We ran HSE12s on Nb₃SBr₇ (No. 156) and found that its calculated E_gap is 1.60 eV. We ran PBEsol+DMFT on a neutral ruthenium monovacancy (V_Ru) in AlCoRu (No. 216) (24-atom supercell) and found that its highest long-lived on-site d-electron moment in the paramagnetic (PM) phase is 0.924 μ_B and its max. d-shell μ_inst is 1.703 μ_B. We ran DFT-r2SCAN on a neutral bismuth monovacancy (V_Bi) (site 1 of 3) in Bi₂S₃ (No. 2) (30-atom supercell) and found that its calculated maximum bandgap in the neighbourhood of the Fermi energy is 1.039 eV and its calculated energy separation between the highest filled and lowest empty states is 0.000 eV. Experiment gives undoped Bi2S3 (orthorhombic, Pnma) a band gap of 1.3 eV. When substitutional magnesium on the copper site (Mg_Cu) in GaCrCu₂O₄ (No. 12) (1 out of 8) is calculated with DFT-r2SCAN, the lattice constant a is 5.125 Å, the lattice constant b is 2.979 Å, the unit cell dimension c is 11.50 Å, the ⟨d⟩ from the doped site to its 2 NNs is 1.925 Å and the ΔV/V (per-atom volumes) is 1.084 %.